{"formula": "HfTaSi2CGe3", "sg": "Cm", "xc": "MACE-MPA-0 (machine-learned potential)", "mean atomic volume [A^3/atom]": 18}
{"formula": "MgRuAl", "sg": "No. 47", "xc": "HISS", "net spin moment [Bohr magnetons per atom]": 0.2}